First-principles data

An O atom (bonded to 1 In, 1 Ga and 2 Zn; 2.67 Å from the defect) at an O vacancy holding one H (charge +1; as H on metal; the missing O was bonded to 3 In and 1 Zn; nearest metals In at 1.8 Å, In at 2.5 Å, In at 2.8 Å, In at 2.9 Å and Zn at 3.0 Å) in underdense amorphous InGaZnO₄ of density 5.53 g/cm³ was studied in HSE06 on r2SCAN geometries (remark: such values missed their lab check; a learned potential made the glass), where its ¹⁷O quadrupole coupling constant (C_Q) equals 3.69 MHz.